We ran r2SCAN on rhombohedral LaS₂Y (R-3m) and found that its total magnetic moment per atom is 0.00 μB per atom.
When trigonal C₂NbS₄Ta₃ (P3m1) is calculated with r2SCAN, the rms group velocity of electrons at the Fermi energy is 6.16 10⁵ m/s and the mean in-plane plasma energy ħω_p from r²SCAN is 4.85 eV.
We ran LDA on monoclinic BLiS₄ (C2/c) and found that its TD-DFT optical penetration depth δ_p at λ = 30.4 nm is 247.8 nm, its TD-DFT optical penetration depth δ_p at λ = 58.4 nm is 16.1 nm, its reflectivity at 30.4 nm (TDDFT) is 0.25 %, its reflectivity at 58.4 nm (TDDFT) is 11.4 % and its absorption length ratio L_abs(30.4 nm)/L_abs(58.4 nm) is 15.4.
When orthorhombic H₂INaS (Pmma) is calculated with HSE06+D3, the E_form is -0.66 eV/atom.
When TeCl4 (P41212) is calculated with DD-r²SCANH with spin-orbit coupling, the DD-r²SCANH E_g(min. direct) − E_g(fundamental) is 0.05 eV.
When orthorhombic BPS₄ (I222) is calculated with the Bethe-Salpeter equation (on r²SCAN's bands), the BSE binding energy of the lowest singlet exciton is 0.736 eV and the energy of the lowest singlet exciton relative to the lowest triplet is 234.5 meV.
We ran r²SCAN, for the best-conducting or the mean polarisation on ScRh5P (P4/mmm) and found that its lowest plasmon resonance energy (max-conductivity or avg. polarization) is 21.63 eV.
When rhombohedral CFK₃O₃ (R-3c) is calculated with r2SCAN, the total magnetic moment per atom is 0.00 μB per atom.
We ran r²SCAN+rVV10 on orthorhombic CuMgP (Pnma) and found that its E_form is -0.51 eV/atom.
We ran the Bethe-Salpeter equation (on r²SCAN's bands) on tetragonal Cl₂RbTl (P4/mmm) and found that its BSE binding energy of the lowest singlet exciton is 0.400 eV, its E(first bright exciton) − E(S_1) is 0.000 meV and its energy of the lowest singlet exciton relative to the lowest triplet is 426.0 meV.
We ran PBEsol, of the electrons alone, at long wavelengths on cubic BO₂Rb (Fd-3m) and found that its real part of the refractive index is 1.849 and its linear birefringence is 0.000.
We ran r²SCAN, harmonic on tetragonal NbO₅P (P4/nmm) and found that its softest optical mode frequency at the Γ point (r2SCAN, negative for an unstable mode) is 41 1/cm, its highest Γ-point phonon frequency without LO-TO splitting (r2SCAN) is 1136 1/cm, its r2SCAN minimum phonon frequency ω_min over cell-doubling modes (< 0 if imaginary) is 56 1/cm, its frequency of the most unstable phonon mode from r2SCAN (negative, or 0 if all modes are stable) is 0 1/cm, its maximum phonon energy ħω_max (r²SCAN) is 1212 1/cm and its mode-averaged phonon frequency ω_avg from the r2SCAN meta-GGA is 488 1/cm.
When CsRbCl2 (Fm-3m) is calculated with r2SCAN, the calculated smallest valence-to-conduction band separation at the same k-point is 5.86 eV.
When trigonal Cr₃K₄MgO₁₂ (P-3) (temperature: 300) is calculated with Boltzmann equation in r²SCAN, the average relative linewidth ⟨Γ/ω⟩ at 300 K from the r2SCAN phonon Boltzmann equation is 23.9 %.
When orthorhombic O₄SnW (Pnna) is calculated with r²SCAN+rVV10, the DOS effective mass of electrons m_de is 3.74 m_e, the minimum directional electron effective mass is 0.85 m_e, the electron effective mass in the heaviest direction is 17.31 m_e, the energy separation to the next conduction band at the CBM is 0.05 eV, the m*_DOS,h is 4.47 m_e and the effective hole mass m_h* along the direction of smallest mass is 1.82 m_e.
We ran r²SCAN+D4 on rhombohedral CI₂Lu₂ (R-3m) and found that its calculated difference between the minimum direct gap and the fundamental band gap of the freestanding monolayer is 0.61 eV, its ionisation energy of a free-standing layer is 5.09 eV, its work function difference ΔΦ between the two faces of a free-standing layer is 0.00 eV, its calculated bandgap difference ΔE_g (isolated layer minus bulk crystal) is 0.04 eV and its total magnetic moment per area of an isolated single layer is 0 μB per nm².
We ran G₀W₀@r²SCAN (with r²SCAN's spin-orbit coupling added) on rhombohedral K₂O₆SbTa (R-3m) and found that its calculated lowest direct energy gap at the G0W0 level including spin–orbit interaction is 3.71 eV and its calculated minimum direct gap minus fundamental gap from G0W0 with spin-orbit coupling is 0.00 eV.
We ran r²SCAN+rVV10 on hexagonal AsBrGa (P6₃/mmc) and found that its calculated smallest valence-to-conduction band separation at the same k-point is 0.56 eV.
When cubic IrLi₃ (Fm-3m) is calculated with LDA, the average volume per atom is 12.2 Å3/atom.
When rhombohedral InSbSe₂ (R3m) is calculated with r2SCAN (remark: without LO-TO splitting), the highest-frequency Γ mode without LO–TO splitting is 182 1/cm.
We ran r2SCAN on Li2V5Os (P-4m2) and found that its mass per unit volume is 7.27 g/cm³, its E_hull (compound itself excluded from the hull) is 489 meV atom⁻¹, its cohesive energy per atom is 4.07 eV/atom and its electronic DOS g(E_F) is 0.88 per eV per atom.
We ran r²SCAN+D4 on triclinic Cl₉Ga₄H₅N₂ (P1) and found that its average volume per atom is 19.8 Å3/atom.
When LiMg2HgCd2 (Pmma) (wavelength: 250, thickness: 10) is calculated with PBEsol, the smallest principal plasma frequency ħω_p is 5.86 eV, the middle principal plasma frequency normalised by the highest is 0.92, the reflectivity R(λ = 250 nm) is 78 %, the negative of the ratio of the real to the imaginary part of the permittivity at 250 nm is 3.05, the lightness index L* is 93 and the a* is 0.00.
When tetragonal La₃N₁₁Si₆ (P4bm) is calculated with DD-r²SCANH with spin-orbit coupling, the calculated E_gap is 4.91 eV.